Calculated properties

With the study of adsorption in the RPA (on RPBE's orbitals and r²SCAN+rVV10's structures), we obtain for the chalcopyrite cadmium tin diphosphide(110) surface (sites: 1) an adsorption energy of NH3 in the RPA of -1.12 eV.